Calculated properties

HgFrF3 (space group Pm-3m); HSE; calculated min. direct gap 4.40 eV; bandgap calculated with spin–orbit coupling (SOC) 2.25 eV; calculated spin-orbit-corrected direct band-gap energy 3.88 eV
BiTaP4O14 (space group P21/c); HSE; calculated min. direct gap 4.67 eV; bandgap calculated with spin–orbit coupling (SOC) 4.52 eV; calculated spin-orbit-corrected direct band-gap energy 4.59 eV
Sr2CuAgAs2 (space group P-6m2); HSE; calculated min. direct gap 0.58 eV; bandgap calculated with spin–orbit coupling (SOC) 0.52 eV; calculated spin-orbit-corrected direct band-gap energy 0.52 eV
ZnMgSi2P4 (space group I-4); GW (G0W0@r²SCAN); calculated min. direct gap 2.22 eV; Z_VBM 0.77; renormalisation factor Z at the conduction-band minimum 0.80; bandgap calculated with spin–orbit coupling (SOC) 2.22 eV; calculated spin-orbit-corrected direct band-gap energy 2.22 eV